Simulation summary

Calculations on Sn at one Si site 0.3 Å deep in the Si-terminated C49-TiSi$_2$(021) slab (axis setting a < c < b) with BEEF-vdW on rescaled rev-vdW-DF2 geometries (remark: the same calculation in rev-vdW-DF2 missed its lab check on pure metals; the real surface would probably be partly covered by its own adatoms) yield an impurity formation energy E$_{form}$ for Sn in place of Si, relative to the elemental solids α-Sn and Si of -0.46 eV and a segregation energy relative to the equivalent site 5.1 Å below the surface (negative if this site is favored) of -1.91 eV.

Calculations on one Zr_N substitutional defect at 4.3 Å depth under the TiN(100) surface (Zr does not stay on-site when relaxed) with RPBE on rescaled rev-vdW-DF2 geometries (remark: the same calculation in rev-vdW-DF2 missed its lab check on pure metals) yield a substitution energy E$_{sub}$, Zr on N site, μ_Zr = μ(bulk Zr), μ_N = μ(NH$_3$, gas) − 3/2 μ(H$_2$) of 10.18 eV.

Calculations on the Rh_W defect 3.1 Å below the W(100) surface with BEEF-vdW on rescaled rev-vdW-DF2 geometries (remark: the same calculation in rev-vdW-DF2 missed its lab check on pure metals) yield an E$_f$(Rh_W) with respect to solid Rh and W of 0.98 eV and a segregation energy relative to the equivalent site 4.6 Å below the surface (negative if this site is favored) of 0.25 eV.

With r²SCAN+rVV10 on rescaled rev-vdW-DF2 geometries, we obtain for a single Mg-for-Si substitution in the terminating Si plane of ZrSi$_2$(021) (lattice parameters c < a < b) (remark: the same calculation in rev-vdW-DF2 missed its lab check on pure metals; metastable, as the impurity lies lower away from the site) an E$_f$(Mg_Si) with respect to solid Mg and Si of 0.52 eV and a segregation energy relative to the equivalent site 5.6 Å below the surface (negative if this site is favored) of -0.94 eV.

Calculations on substitutional potassium on an tungsten site in a-W$_{50}$Si$_{20}$N$_{30}$ (mean of the per-site values) with r²SCAN (remark: not checked against measurements; a learned potential made the glass; the glass settled further at some sites) yield a substitution energy relative to bulk K and bulk W of 3.35 eV.

Calculations on Sc in place of one Ta atom 4.0 Å below the Al-terminated Al3Ta(110) surface with r²SCAN+rVV10 on rescaled rev-vdW-DF2 geometries (remark: the same calculation in rev-vdW-DF2 missed its lab check on pure metals) yield an E$_f$(Sc_Ta) with respect to solid Sc and Ta of 0.10 eV.

Calculations on substitutional titanium on an zirconium site in a-Ru$_{50}$Zr$_{50}$ (mean of the per-site values) with r²SCAN (remark: not checked against measurements; a learned potential made the glass; only 1 site gave a value) yield a substitution energy relative to bulk Ti and bulk Zr of 0.23 eV.

With RPBE on rescaled rev-vdW-DF2 geometries, we obtain for one scandium atom incorporated on the ruthenium sublattice of RuAl at 4.2 Å below the Al/Ru-terminated (110) face (remark: the same calculation in rev-vdW-DF2 missed its lab check on pure metals) an E$_f$(Sc_Ru) with respect to solid Sc and Ru of 0.37 eV.

With BEEF-vdW on rescaled rev-vdW-DF2 geometries, we obtain for a substitutional H atom in the top layer of Ru(10$\bar{1}$0) (vacancy formation included, H at the side of the vacancy) (remark: the same calculation in rev-vdW-DF2 missed its lab check on pure metals; metastable, as the impurity lies lower away from the site) a H-for-Ru substitution energy vs. ½ H$_2$(g) and bulk Ru of 0.67 eV and a segregation energy relative to the equivalent site 4.6 Å below the surface (negative if this site is favored) of -1.97 eV.

Calculations on Nb_Ni in NiAl(100) (Al-terminated, site depth 1.4 Å) with BEEF-vdW on rescaled rev-vdW-DF2 geometries (remark: the same calculation in rev-vdW-DF2 missed its lab check on pure metals; the clean slab may be magnetic; metastable, as a structure with a displaced host atom lies lower) yield a formation energy of substitutional Nb on the Ni site, referenced to solid Nb and ferromagnetic solid Ni of 1.48 eV.

Calculations on Li on Cu's site in amorphous Cu50Ta50 (mean over sites) with RPBE on r²SCAN geometries (remark: not checked against measurements; a learned potential made the glass; only 2 sites gave a value) yield a substitution energy relative to bulk Li and bulk Cu of 0.55 eV.

Calculations on substitutional Zr at the W site 3.1 Å below the Si-terminated (112) surface of tetragonal WSi$_2$ with RPBE on rescaled rev-vdW-DF2 geometries (remark: the same calculation in rev-vdW-DF2 missed its lab check on pure metals) yield an E$_f$(Zr_W) with respect to solid Zr and W of 0.05 eV and a segregation energy relative to the equivalent site 5.1 Å below the surface (negative if this site is favored) of -0.34 eV.

Calculations on Nb on Cu's site in amorphous Cu50Zr50 (mean over sites) with PBEsol on r²SCAN geometries (remark: not checked against measurements; a learned potential made the glass) yield a substitution energy relative to bulk Nb and bulk Cu of 1.12 eV.

Calculations on Sn in place of one Si atom in the top plane of the Mo/Si-terminated tetragonal MoSi2(110) surface (Sn relaxes off the site) with rev-vdW-DF2 (remark: this method missed its lab check on pure metals) yield an impurity formation energy E$_{form}$ for Sn in place of Si, relative to the elemental solids α-Sn and Si of 0.10 eV and a segregation energy relative to the equivalent site 4.5 Å below the surface (negative if this site is favored) of -1.88 eV.

Calculations on Sc in place of one Rh atom 2.2 Å below the Rh(111) surface with RPBE on rescaled rev-vdW-DF2 geometries (remark: the same calculation in rev-vdW-DF2 missed its lab check on pure metals) yield an E$_f$(Sc_Rh) with respect to solid Sc and Rh of -2.38 eV and a segregation energy relative to the equivalent site 4.3 Å below the surface (negative if this site is favored) of -0.51 eV.

Calculations on Rh_Ta in TaSi$_2$(10$\bar{1}$2) (Si-terminated, site depth 3.3 Å) with BEEF-vdW on rescaled rev-vdW-DF2 geometries (remark: the same calculation in rev-vdW-DF2 missed its lab check on pure metals) yield an E$_f$(Rh_Ta) with respect to solid Rh and Ta of 0.53 eV and a segregation energy relative to the equivalent site 4.2 Å below the surface (negative if this site is favored) of -0.38 eV.

With PBEsol on r²SCAN geometries, we obtain for substitutional gallium on an tungsten site in a-Ni$_{55}$W$_{45}$ (mean of the per-site values) (remark: not checked against measurements; a learned potential made the glass; only 1 site gave a value) a substitution energy relative to bulk Ga and bulk W of -0.24 eV.

With PBEsol on r²SCAN geometries, we obtain for substitutional phosphorus on an zirconium site in a-Ni$_{50}$Zr$_{50}$ (mean of the per-site values) (remark: not checked against measurements; a learned potential made the glass; only 2 sites gave a value) a substitution energy relative to bulk P and bulk Zr of -1.28 eV.

With RPBE on r²SCAN geometries, we obtain for substitutional phosphorus on an hafnium site in a-Hf$_{41}$Si$_{11}$N$_{48}$ (mean of the per-site values) (remark: not checked against measurements; a learned potential made the glass) a substitution energy relative to bulk P and bulk Hf of 2.70 eV.

With RPBE on rescaled rev-vdW-DF2 geometries, we obtain for one zirconium atom incorporated on the silicon sublattice of CoSi$_2$ at 1.9 Å below the Co/Si-terminated (110) face (remark: the same calculation in rev-vdW-DF2 missed its lab check on pure metals) an E$_f$(Zr_Si) with respect to solid Zr and Si of 0.29 eV and a segregation energy relative to the equivalent site 3.8 Å below the surface (negative if this site is favored) of -0.12 eV.

Calculations on substitutional palladium on an molybdenum site in a-MoN (mean of the per-site values) with PBEsol on r²SCAN geometries (remark: not checked against measurements; a learned potential made the glass) yield a substitution energy relative to bulk Pd and bulk Mo of 1.84 eV.

With PBEsol on r²SCAN geometries, we obtain for substitutional titanium on an tantalum site in a-Ta$_{40}$W$_{35}$Si$_{25}$ (mean of the per-site values) (remark: not checked against measurements; a learned potential made the glass; only 2 sites gave a value) a substitution energy relative to bulk Ti and bulk Ta of -0.46 eV.

Calculations on Al/Co-terminated CoAl(110) with one outermost Al atom replaced by Pd with rev-vdW-DF2 (remark: this method missed its lab check on pure metals) yield an E$_f$(Pd_Al) with respect to solid Pd and Al of 1.51 eV and a segregation energy relative to the equivalent site 4.1 Å below the surface (negative if this site is favored) of -0.58 eV.

Calculations on substitutional zinc on an tantalum site in a-Ni$_{50}$Ta$_{50}$ (mean of the per-site values) with r²SCAN (remark: not checked against measurements; a learned potential made the glass; only 2 sites gave a value) yield a substitution energy relative to bulk Zn and bulk Ta of -0.13 eV.

With rev-vdW-DF2, we obtain for Rh in place of one Nb atom in the top plane of the Nb(110) surface (remark: this method missed its lab check on pure metals) an E$_f$(Rh_Nb) with respect to solid Rh and Nb of -1.17 eV and a segregation energy relative to the equivalent site 4.6 Å below the surface (negative if this site is favored) of 0.18 eV.

With RPBE on rescaled rev-vdW-DF2 geometries, we obtain for a substitutional Ir atom in the top layer of Cu(110) (remark: the same calculation in rev-vdW-DF2 missed its lab check on pure metals) an E$_f$(Ir_Cu) with respect to solid Ir and Cu of 1.14 eV and a segregation energy relative to the equivalent site 3.7 Å below the surface (negative if this site is favored) of 0.94 eV.

With PBEsol on r²SCAN geometries, we obtain for Au on Mo's site in amorphous MoN (mean over sites) (remark: not checked against measurements; a learned potential made the glass) a substitution energy relative to bulk Au and bulk Mo of 3.17 eV.

Calculations on Hf on W's site in amorphous Ni55W45 (mean over sites) with r²SCAN (remark: not checked against measurements; a learned potential made the glass; only 1 site gave a value) yield a substitution energy relative to bulk Hf and bulk W of -0.77 eV.

With rev-vdW-DF2, we obtain for Nb in place of one Ni atom in the top plane of the Ni-terminated δ-Ni2Si(100) surface (axes b < a < c) (remark: this method missed its lab check on pure metals; the clean slab may be magnetic) a formation energy of substitutional Nb on the Ni site, referenced to solid Nb and ferromagnetic solid Ni of 1.13 eV.

With RPBE on r²SCAN geometries, we obtain for substitutional zirconium on an copper site in a-Cu$_{50}$Zr$_{50}$ (mean of the per-site values) (remark: not checked against measurements; a learned potential made the glass) a substitution energy relative to bulk Zr and bulk Cu of 1.15 eV.

With r²SCAN+rVV10 on rescaled rev-vdW-DF2 geometries, we obtain for substitutional Sc on a top-layer site of the ferromagnetic Ni(111) surface (remark: the same calculation in rev-vdW-DF2 missed its lab check on pure metals) a formation energy of substitutional Sc on the Ni site, referenced to solid Sc and ferromagnetic solid Ni of -1.60 eV and a segregation energy relative to the equivalent site 4.0 Å below the surface (negative if this site is favored) of -1.00 eV.

With PBEsol on r²SCAN geometries, we obtain for substitutional magnesium on an zirconium site in a-Ni$_{50}$Zr$_{50}$ (mean of the per-site values) (remark: not checked against measurements; a learned potential made the glass; only 2 sites gave a value) a substitution energy relative to bulk Mg and bulk Zr of 0.39 eV.